HfZrO4 in #7, gallium–lanthanum defect pair (Ga_Hf–La_Zr), an ordered alloy
functional: DFT (r2SCAN)
metastable ε(1-/2-) − E_v: 0.62 eV
metastable ε(2-/3-) − E_v: 4.70 eV

m-HfO2, aluminum–sulfur defect pair (Al_Hf–S_O)
functional: DFT (r2SCAN)
remark: a level of Al_Hf–S_O may be missing
metastable ε(4+/3+) − E_v: -0.42 eV
metastable ε(3+/2+) − E_v: 2.51 eV
metastable ε(2+/1+) − E_v: 0.94 eV
metastable ε(1+/0) − E_v: 1.77 eV
metastable ε(0/1-) − E_v: 1.13 eV

alpha-Al2O3 in #167, germanium–nitrogen defect pair (Ge_Al–N_O)
functional: DFT (r2SCAN)
remark: Ge_Al–N_O(+4) may not be converged
metastable ε(4+/3+) − E_v: -0.53 eV

baddeleyite (ZrO2), carbon substitutional on oxygen (C_O)
functional: hybrid DFT (HSE06)
metastable ε(3+/2+) − E_v: 3.04 eV
metastable E_c − ε(3+/2+): 2.17 eV
metastable ε(2+/1+) − E_v: 2.88 eV
metastable E_c − ε(2+/1+): 2.32 eV
metastable ε(1+/0) − E_v: 3.00 eV
metastable E_c − ε(1+/0): 2.20 eV